DFT results

Crystal, Symmetry, Case, Method, Remark, Result
amorphous InGaZnO_x (In/Ga/Zn molar ratio 1/1/2), -, "O atom (bonded to 2 In and 2 Zn; 3.69 Å from the defect) at an O vacancy holding two H (charge +2; as one H on metal and a hydroxyl; the missing O was bonded to 1 In, 1 Ga and 2 Zn; nearest metals Zn at 2.0 Å, Zn at 2.0 Å, In at 2.2 Å, Ga at 2.4 Å and Zn at 3.4 Å)", r2SCAN meta-GGA, "not checked against measurements; a learned potential made the glass; without the cell's charged background, about 0.2 eV higher per unit of positive charge; with the core hole its sign may differ", initial-state O 1s binding-energy shift (relative to its element's mean in the defect-free film) 0.02 eV; initial-state O 1s binding-energy shift (relative to the same atom without the defect) 0.21 eV
NH2NH adsorbed on Ir(111) precovered with 2.9 PF3 per nm², -, 1.03 nm² cell, rev-vdW-DF2, -, net Bader charge on the adsorbate -0.08 e; work function change on adsorption -0.71 eV; highest harmonic wavenumber of the adsorbate 3363 cm-1
WO₃ in the amorphous state, -, "reaction W-O + H2O → W-OH + H-O of one molecule with one W-O bond, averaged over 3 representative bonds", rev-vdW-DF2 on r²SCAN+rVV10 geometries, "the same calculation in r2SCAN+rVV10 missed its lab check on reaction energies; a learned potential made the glass; its cells are open ones, with large voids; the search is unsure in glasses with a metal; at some sites the attacked bond doesn't fully break", "reaction energy (from the free gas and the empty glass, negative if favourable) 0.07 eV"
2H-aluminum nitride, -, "Pt_Al, M_tot = 2 μ_B at q = -1, M_tot = 1 μ_B at q = -2", HSE06 hybrid DFT, -, transition level above valence band (-1/-2) 3.60 eV; transition level below conduction band (-1/-2) 1.99 eV
reaction Ni(Me-amd)2(g) → Ni(s) + 2 CH3CHNCH3(g) + 2 HCN(g) + H2(g), -, "Me-amd: N,N'-dimethylacetamidinate", ωB97M(2) with measured sublimation enthalpies, the same calculation in ωB97M-V missed its lab check, reaction enthalpy at 298 K 2.66 eV
β-phase Si₃N₄ (0001) surface with areal densities of 6.0 NH₂/nm² and 6.0 NH/nm², -, "band of the symmetric N-C stretch of CH3 bonded to N (one mode per cell) at the reacting site after the step N-H* + Mo(NtBu)2(NMe2)2 → N-Mo(NtBu)2(NMe2)* + HNMe2, cell area 1.5 nm²", r²SCAN+rVV10, the product may have lower forms, mean length of the stretching bonds 1.450 Å; Cartesian force constant between the bond's two atoms (along the bond) 20.0 eV/Å²; share of the named motion in the band 73 %
Al8SbAs7, F-43m, "Bi on As's site, an ordered alloy, on the 4b site with 4 Al neighbours at a mean 2.48 Å", DD-RSH-CAM, -, "distance from the Bi atom to its nearest neighbour, Al (charge 0) 2.65 Å; displacement of the Bi atom from the lattice site (charge 0) 0.00 Å"
alpha-quartz silica, -, "Naᵢ-Sn_Si associate, charge 0, spin 1/2, about C1 symmetry, nucleus: Si with 4 O at 1.60 to 1.63 Å, 3.11 Å from the atom with the most spin", HSE06 hybrid DFT, the isotropic part lacks core polarization, isotropic ²⁹Si hyperfine coupling a 8.06 MHz; axial ²⁹Si hyperfine coupling b (A∥ = a + 2b) -0.52 MHz
amorphous In-Ga-Zn oxide (In:Ga:Zn = 2:3:1), -, "O atom (neighbours Ga at 1.88 Å (which has 4 O), Zn at 2.09 Å (4 O), In at 2.21 Å (5 O), Ga at 2.23 Å (5 O); 2.1 Å from the defect) at an O vacancy (charge +2; the missing O was bonded to 1 In and 2 Ga; nearest metals In at 2.0 Å, Ga at 2.3 Å, Ga at 2.5 Å, Ga at 3.5 Å and Ga at 3.7 Å)", LAK on r²SCAN geometries, such values missed their lab check; a learned potential made the glass; includes a lasting rearrangement of the glass, quadrupole coupling C_Q of ¹⁷O 2.03 MHz; field-gradient asymmetry η 0.38
diamond cubic silicon, -, "As_Si-As_Si associate, M_tot = 0 μ_B at q = +2, M_tot = 1 μ_B at q = +1", r2SCAN meta-GGA, the pair isn't bound at some charges; such values missed their lab check, "relaxation energy (charge +2, from the geometry of charge +1) 0.18 eV; Huang Rhys factor (charge +2, from the geometry of charge +1) 7.6; effective phonon energy (charge +2, along the +2/+1 configuration coordinate) 24 meV; relaxation energy (charge +1, from the geometry of charge +2) 0.14 eV; Huang Rhys factor (charge +1, from the geometry of charge +2) 7.0; effective phonon energy (charge +1, along the +2/+1 configuration coordinate) 20 meV"
"GaP(001)-(2×2), H-covered", -, "neutral Cd atom on Ga's site, a single H on every dimer, surface cell of 1.18 nm²", rev-vdW-DF2//r²SCAN+rVV10, r2SCAN+rVV10 missed its lab check, segregation energy from the tenth atomic layer to the second atomic layer (negative if favourable) -0.49 eV; segregation energy from the tenth atomic layer to the fourth atomic layer (negative if favourable) -0.40 eV; segregation energy from the tenth atomic layer to the sixth atomic layer (negative if favourable) 0.00 eV; segregation energy from the tenth atomic layer to the eighth atomic layer (negative if favourable) -0.08 eV
amorphous InGaZnO_x (In/Ga/Zn molar ratio 1/2/1), -, "17 O atoms (those within 4 Å of the defect) at an O vacancy holding two H (charge 0; as two H on metals; the missing O was bonded to 1 In, 1 Ga and 1 Zn; nearest metals Zn at 1.8 Å, Ga at 2.1 Å, In at 2.6 Å, Ga at 3.1 Å and Ga at 3.2 Å)", r2SCAN meta-GGA, not checked against measurements; a learned potential made the glass, mean initial-state O 1s binding-energy shift (relative to the same atoms without the defect) -0.04 eV